Calculated properties

formula & system & theory & remark & result \\
\hline
amorphous-phase Ga$_2$O$_3$ & Ga atom (bonded to 4 O at 1.82 to 1.88 Å) (the higher in coupling of 2 such), defect-free, quenched sample 6 & r²SCAN & such values missed their lab check; a learned potential made the glass & C_Q(⁷¹Ga) 13.4 MHz; η (EFG) 0.58 \\
amorphous Ga-Zn oxide (Ga:Zn = 1:1) & Ga atom (bonded to 4 O; 2.62 Å from the defect) at interstitial H (charge -1; as a hydroxyl; nearest metals Zn at 2.5 Å, Ga at 2.6 Å, Ga at 2.6 Å, Zn at 2.7 Å and Zn at 2.9 Å) & LAK on r2SCAN geometries & such values missed their lab check; a learned potential made the glass; metals trap two of the electrons & C_Q(⁷¹Ga) -17.0 MHz \\
amorphous In-Ga oxide (In:Ga = 1:5) & Ga atom (bonded to 4 O at 1.80 to 1.94 Å) (the lower in coupling of 2 such), defect-free, quenched sample 5 & r²SCAN & such values missed their lab check; a learned potential made the glass & C_Q(⁷¹Ga) 18.5 MHz; η (EFG) 0.27 \\
amorphous Ga-Zn oxide (Ga:Zn = 5:1) & Ga atom (bonded to 5 O; 3.88 Å from the defect) at an O vacancy (charge +2; the missing O was bonded to 3 Ga; nearest metals Ga at 1.8 Å, Ga at 2.0 Å, Ga at 2.4 Å, Ga at 3.2 Å and Ga at 3.2 Å) & HSE06 on r2SCAN geometries & such values missed their lab check; a learned potential made the glass & C_Q(⁷¹Ga) -11.1 MHz \\
non-crystalline Ga-Zn oxide of metal composition Ga:Zn = 2:1 & Ga atom (bonded to 4 O; 2.70 Å from the defect) at interstitial H (charge -1; as a hydroxyl; nearest metals Ga at 2.5 Å, Zn at 2.5 Å, Zn at 2.5 Å, Zn at 2.6 Å and Ga at 2.7 Å) & LAK on r2SCAN geometries & such values missed their lab check; a learned potential made the glass; metals trap two of the electrons; includes a lasting rearrangement of the glass & C_Q(⁷¹Ga) 10.1 MHz \\
In-Ga-Zn oxide (amorphous, 1:2:1 metal atomic ratio) & Ga atom (bonded to 4 O; 3.49 Å from the defect) at an O vacancy holding two H (charge +2; as one H on metal and a hydroxyl; the missing O was bonded to 2 In, 1 Ga and 1 Zn; nearest metals Zn at 2.0 Å, In at 2.2 Å, In at 2.3 Å, Ga at 2.5 Å and In at 3.4 Å) & HSE06 on r2SCAN geometries & such values missed their lab check; a learned potential made the glass & C_Q(⁷¹Ga) 6.1 MHz \\
non-crystalline In-Ga oxide of metal composition In:Ga = 1:2 & Ga atom (neighbours O at 1.89, 1.96, 2.00 and 2.01 Å; H at 1.63 Å; nearest metal Ga at 2.96 Å; 1.63 Å from the defect) at interstitial H (charge -1; as H on metal; nearest metals Ga at 1.6 Å, Ga at 1.8 Å, Ga at 2.9 Å, Ga at 3.1 Å and In at 3.2 Å) & LAK on r2SCAN geometries & such values missed their lab check; a learned potential made the glass; usually not the lowest form at this charge; includes a lasting rearrangement of the glass; the sign means little, as η is near 1 & C_Q(⁷¹Ga) -11.7 MHz; η (EFG) 0.93 \\
In-Ga-Zn oxide (amorphous, 1:1:4 metal atomic ratio) & Ga atom (bonded to 4 O; 3.30 Å from the defect) at interstitial H (charge +1; as a hydroxyl; nearest metals Zn at 2.4 Å, Zn at 2.4 Å, Zn at 2.4 Å, Zn at 2.6 Å and In at 2.7 Å) & HSE06 on r2SCAN geometries & such values missed their lab check; a learned potential made the glass; includes a lasting rearrangement of the glass & C_Q(⁷¹Ga) 16.3 MHz \\
non-crystalline In-Ga oxide of metal composition In:Ga = 2:1 & Ga atom (bonded to 5 O; 2.99 Å from the defect) at interstitial H (charge +1; as a hydroxyl; nearest metals In at 2.6 Å, In at 2.6 Å, In at 2.8 Å, Ga at 2.8 Å and Ga at 3.0 Å) & LAK on r2SCAN geometries & such values missed their lab check; a learned potential made the glass & C_Q(⁷¹Ga) 19.7 MHz \\
In-Ga-Zn oxide (amorphous, 4:1:1 metal atomic ratio) & Ga atom (bonded to 4 O; 3.76 Å from the defect) at an O vacancy holding one H (charge -1; as H on metal; the missing O was bonded to 3 In; nearest metals In at 1.4 Å, In at 2.2 Å, In at 2.6 Å, In at 3.6 Å and Ga at 3.8 Å) & HSE06 on r2SCAN geometries & such values missed their lab check; a learned potential made the glass; metals trap two of the electrons, and in HSE06 such forms are almost never as stable as charge +1; includes a lasting rearrangement of the glass & C_Q(⁷¹Ga) -10.5 MHz \\
In-Ga-Zn oxide (amorphous, 3:2:1 metal atomic ratio) & Ga atom (bonded to 4 O; 2.40 Å from the defect) at an O vacancy holding two H (charge +2; as one H on metal and a hydroxyl; the missing O was bonded to 1 In, 1 Ga and 1 Zn; nearest metals Zn at 1.9 Å, Ga at 1.9 Å, In at 2.3 Å, Ga at 3.3 Å and In at 3.7 Å) & HSE06 on r2SCAN geometries & such values missed their lab check; a learned potential made the glass & C_Q(⁷¹Ga) -20.5 MHz \\
amorphous Ga-Zn oxide (Ga:Zn = 1:2) & Ga atom (bonded to 4 O; 3.46 Å from the defect) at interstitial H (charge -1; as H on metal; nearest metals Ga at 1.6 Å, Zn at 2.9 Å, Zn at 3.1 Å, Ga at 3.2 Å and Zn at 3.4 Å) & LAK on r2SCAN geometries & such values missed their lab check; a learned potential made the glass; usually not the lowest form at this charge & C_Q(⁷¹Ga) 13.8 MHz \\